{"compound": "Co diffusion along the coincidence interface of Ru(0001) with β-Si3N4(0001)", "system": "matched at 25:3 surface cells, rotated by 30°, Si3N4 strained by 2.6% and 2.6%", "method": "RPBE", "remark": "the same calculation in r2SCAN missed its lab check; an idealized interface", "migration barrier of the pair of substitutional Co and a vacancy on Ru sites (along [2-1-10]) [eV]": 2.49, "migration barrier of the pair of substitutional Co and a vacancy on Ru sites (along [01-10]) [eV]": 2.49, "migration barrier of the Co interstitial or interstitialcy (along [2-1-10]) [eV]": 1.64, "migration barrier of the Co interstitial or interstitialcy (along [01-10]) [eV]": 1.64}